First-principles data

Within DFT-r2SCAN, a (1 3 1) slab of hafnium zirconium carbide Hf₅ZrC₆ (C2/m, No. 12) is found to have a work function φ of 4.1 eV.

Within DFT-r2SCAN, a (1 0 1) slab of titanium copper silicide TiCuSi (Pnma, No. 62) is found to have a work function φ of 3.9 eV.

A (1 1 2) slab of zirconium copper silicide Zr₄CuSi (P4/mcc, No. 124) was studied in DFT-r2SCAN, where its work function φ equals 3.5 eV.

A (1 0 0) slab of titanium tantalum nitride TiTaN₂ (P4/mmm, No. 123) was studied in r2SCAN+rVV10, where its work function φ equals 3.1 eV.

Within r2SCAN+rVV10, a (0 7 1) slab of intermetallic La₇Ru₃ (Pnma, No. 62) is found to have a work function φ of 3.0 eV.

Within DFT-r2SCAN, a (1 1 1) slab of intermetallic Th₂Hg (I4/mcm, No. 140) is found to have a work function φ of 3.3 eV.

Within DFT-r2SCAN, the (10-1) surface of Tb2PtZn (P21/m) is found to have a work function φ of 3.1 eV.

A (0 1 5) slab of calcium rhodium phosphide Ca₂Rh₃P₃ (Immm, No. 71) was studied in DFT-r2SCAN, where its work function φ equals 4.0 eV.

The (102) surface of Rh2CdGa (P4/mmm) was studied in DFT-r2SCAN, where its work function φ equals 4.6 eV.

The (120) surface of La3ZnN (Pnma) was studied in DFT-r2SCAN, where its work function φ equals 2.5 eV.

Within DFT-r2SCAN, a (112̄2) slab of hafnium zinc antimonide Hf₅ZnSb₃ (P6₃/mcm, No. 193) is found to have a work function φ of 4.0 eV.

Within DFT-r2SCAN, a (1 0 1) slab of manganese silicide Mn₅Si (C2/m, No. 12) is found to have a work function φ of 4.1 eV.

Within DFT-r2SCAN, a (1 0 3) slab of intermetallic Sm₂Ru₅Ga₉ (I4/mmm, No. 139) is found to have a work function φ of 4.1 eV.

A (1 1 0) slab of intermetallic Pd₂AgBi (Fm3̄m, No. 225) was studied in DFT-r2SCAN, where its work function φ equals 4.5 eV.

Within DFT-r2SCAN, a (0 0 1) slab of intermetallic Ni₅Pt₂ (C2/m, No. 12) is found to have a work function φ of 4.8 eV.

Within DFT-r2SCAN, a (1 0 1) slab of ThSbSe (P4/nmm, No. 129) is found to have a work function φ of 4.0 eV.

Within DFT-r2SCAN, a (1 0 0) slab of A15 Nb₃Ge (Pm3̄n, No. 223) is found to have a work function φ of 3.8 eV.

A (0 1 0) slab of AgSbTe (Pnma, No. 62) was studied in DFT-r2SCAN, where its work function φ equals 5.0 eV.

A (21̄1̄6) slab of zirconium oxide Zr₄O (R3̄, No. 148) was studied in r2SCAN+rVV10, where its work function φ equals 3.8 eV.

A (213̄1) slab of thorium ruthenium silicide ThRu₃Si₂ (P6/mmm, No. 191) was studied in DFT-PBEsol, where its work function φ equals 4.4 eV.

A (202̄1) slab of lutetium selenide Lu₂Se (P6₃/mmc, No. 194) was studied in DFT-r2SCAN, where its work function φ equals 3.8 eV.

Within DFT-r2SCAN, a (1 0 1) slab of praseodymium nickel silicide PrNiSi₂ (Cmcm, No. 63) (NM calculation) is found to have a work function φ of 4.0 eV.

Within DFT (LDA), a (1 0 0) slab of yttrium zirconium germanide Y₂Zr₃Ge₄ (Pnma, No. 62) is found to have a work function φ of 3.6 eV.

Within DFT-r2SCAN, the (11-26) surface of Er3Mn2Co7 (R-3m) is found to have a work function φ of 3.6 eV.

Within DFT-r2SCAN, the (110) surface of Ti2Ru (I4/mmm) is found to have a work function φ of 4.3 eV.

Within DFT-r2SCAN, a (1 0 1) slab of vanadium molybdenum silicide VMo₄Si₃ (I4/mcm, No. 140) is found to have a work function φ of 4.3 eV.

A (112̄3) slab of intermetallic Ce₂NiRh₃ (R3̄m, No. 166) was studied in DFT-r2SCAN, where its work function φ equals 3.2 eV.

Within DFT-r2SCAN, a (0 1 1) slab of lanthanum silicide La₃Si (Pnma, No. 62) is found to have a work function φ of 2.7 eV.

Within DFT-r2SCAN, a (101̄0) slab of intermetallic Y₃PtAg₂ (P3̄m1, No. 164) is found to have a work function φ of 3.3 eV.

Within DFT-r2SCAN, a (1 0 1) slab of copper sulfide Cu₅S₄ (I4̄2m, No. 121) is found to have a work function φ of 6.0 eV.

A (1 0 1) slab of intermetallic YIrCu (Pnma, No. 62) was studied in r2SCAN+rVV10, where its work function φ equals 4.3 eV.

A (101̄2) slab of C14 MgZn₂ was studied in DFT-r2SCAN, where its work function φ equals 3.8 eV.